{"formula": "trigonal LiSrCuF₆", "sg": "P312, No. 149", "case": "[11̄00] axis strained by +2.25%, remaining dimensions unchanged", "xc": "DFT-r2SCAN", "net magnetic moment [μB per atom]": 0.22}
{"formula": "tetragonal EuPtSn₂Si", "sg": "I4mm, No. 107", "xc": "HISS", "net magnetic moment [μB per atom]": 1.40}
{"formula": "triclinic MnV₂S₄", "sg": "P1̄, No. 2", "xc": "DFT-PBEsol", "remark": "not the ground state", "net magnetic moment [μB per atom]": 0.00}
{"formula": "SrGdO4", "sg": "Cm", "xc": "DFT-HSE06", "remark": "doubtful: the cells may be in different spin or electronic states, so their differences needn't come from the stated change", "net magnetic moment [μB per atom]": 1.00}